{"formula": "BiSn", "sg": "Fm3̄m", "case": "+2% uniaxial strain parallel to [110]", "xc": "PBE+D3(BJ)", "energy relative to the unstrained cell [meV/atom]": 1.074, "uniaxial stress, positive in tension [GPa]": 0.572}
{"formula": "Cd₂Hg₂STe₃", "sg": "Pm", "case": "(100) biaxial strain, ε = -1.2%", "xc": "PET-OMAD-S+D3(BJ) (machine-learned potential)", "energy relative to the unstrained cell [meV/atom]": 0.951, "mean in-plane stress, positive in tension [GPa]": -0.421}
{"formula": "zinc blende mercuric telluride", "case": "uniaxial strain ∥ [110]: +1.6%, transverse dimensions constant", "xc": "Stillinger-Weber (force field)", "energy relative to the unstrained cell [meV/atom]": 1.682, "uniaxial stress, positive in tension [GPa]": 0.987}
{"formula": "MnPtNi6", "sg": "Fm-3m", "case": "+1.5% uniaxial strain along [001], other dimensions held", "xc": "SevenNet-l3i5 (machine-learned potential)", "energy relative to the unstrained cell [meV/atom]": 2.033, "uniaxial stress, positive in tension [GPa]": 3.704}
{"formula": "Tl₃ClBr₂", "sg": "P6̄m2", "case": "[0001]–[11̄00] shear strain: +3.38%", "xc": "PBEsol", "energy relative to the unstrained cell [meV/atom]": 1.546, "shear stress [GPa]": 0.435}
{"formula": "WMoSTe₃", "sg": "Imm2", "case": "-3% biaxial (010) strain at constant perpendicular cell length", "xc": "rev-vdW-DF2", "remark": "doubtful", "energy relative to the unstrained cell [meV/atom]": 26.16}
{"formula": "SnSi₃O₈", "sg": "P3", "case": "(0001) biaxial strain, ε = +1.5%", "xc": "PBEsol", "energy relative to the unstrained cell [meV/atom]": 0.793, "mean in-plane stress, positive in tension [GPa]": 0.833}
{"formula": "PdSn₄", "sg": "Ccce", "case": "(100) biaxial strain, ε = -0.75%", "xc": "PET-OMat-S (machine-learned potential)", "energy relative to the unstrained cell [meV/atom]": 0.892, "mean in-plane stress, positive in tension [GPa]": -0.716}
{"formula": "gamma-trisilicon tetranitride", "sg": "Fd3̄m", "case": "(001) biaxial strain, ε = +1%", "xc": "PET-OMat-S (machine-learned potential)", "energy relative to the unstrained cell [meV/atom]": 2.945, "mean in-plane stress, positive in tension [GPa]": 5.476}
{"formula": "MgZnO₂", "sg": "P3m1", "case": "(0001) biaxial strain, ε = +0.8%", "xc": "PBE", "energy relative to the unstrained cell [meV/atom]": 1.019, "mean in-plane stress, positive in tension [GPa]": 1.566}
{"formula": "indium sesquioxide (In₂O₃)", "sg": "P3₁21", "case": "(112̄0) biaxial strain, ε = -0.5%", "xc": "MACE-MPA-0 (machine-learned potential)", "energy relative to the unstrained cell [meV/atom]": 0.470, "mean in-plane stress, positive in tension [GPa]": -1.191}
{"formula": "InGaAsSb", "sg": "Pmm2", "case": "+0.75% biaxial strain in the (010) plane", "xc": "PBEsol", "energy relative to the unstrained cell [meV/atom]": 0.976, "mean in-plane stress, positive in tension [GPa]": 0.781}
{"formula": "titanium(II) selenide (TiSe)", "sg": "Pnma", "case": "+0.8% uniaxial strain parallel to [100]", "xc": "SevenNet-0 (machine-learned potential)", "energy relative to the unstrained cell [meV/atom]": 0.211, "uniaxial stress, positive in tension [GPa]": 0.459}
{"formula": "Hf₂CrN₃", "sg": "P3̄m1", "case": "+4.5% biaxial (0001) strain at constant perpendicular cell length", "xc": "PET-OMat-S (machine-learned potential)", "energy relative to the unstrained cell [meV/atom]": 71.41, "mean in-plane stress, positive in tension [GPa]": 21.93}
{"formula": "Sc₆InN₇", "sg": "Immm", "case": "[100]–[001] shear strain: +2.25%", "xc": "PET-MAD-S 1.6 (machine-learned potential)", "energy relative to the unstrained cell [meV/atom]": 2.276, "shear stress [GPa]": 2.889}
{"formula": "MgZnGe₂O₆", "sg": "R3", "case": "+4.5% biaxial (0001) strain at constant perpendicular cell length", "xc": "SevenNet-0 (machine-learned potential)", "energy relative to the unstrained cell [meV/atom]": 53.40, "mean in-plane stress, positive in tension [GPa]": 16.79}